At the r2SCAN+rVV10 level, the reaction O-H* + BCl3 → O-BCl2* + HCl on amorphous Si2N2O substrate exposing 1.7 NH2, 3.4 OH and 3.4 NH sites per square nanometer (surface cell area 1.18 nm²) (remark: its edge-sharing tetrahedra may be unusually reactive; one patch of a glass that a learned potential made; the slab has a lower form) shows a bond distance of the new B-O bond in the final state of 1.32 Å.